Mo on As's site in SbO(AsO4) (space group P212121) (in the growth that favours it most) was studied in r2SCAN with HSE06 band edges (remark: further charges may be stable), where its formation energy ΔEf with the Fermi level at the center of the bandgap equals -0.25 eV.

Nickel on the lithium site (NiLi) in K2LiGaF6 (space group Fm-3m) (in the growth that favours it most) was studied in r2SCAN with HSE06 band edges (remark: further charges may be stable), where its ΔEf(q = +3) with the Fermi energy at the VBM equals -6.95 eV, its ΔEf(q = +2) with the Fermi energy at the VBM equals -6.16 eV, its ΔEf(q = +1) with the Fermi energy at the VBM equals -4.79 eV, its ΔEf(q = 0) with the Fermi energy at the VBM equals 2.09 eV and its ΔEf(q = -1) with the Fermi energy at the VBM equals 11.06 eV.